Computed values

DFT (r2SCAN) predicts that CaNiCoC2 (#119) has a volume of 11 Å³/atom.